DFT results

L12 CuPd$_3$ | GGA-PBE (remark: doubtful: it includes the strain energy of another functional's geometry) | energy of mixing from Pd and Cu in the Fm-3m structure -70.67 meV/atom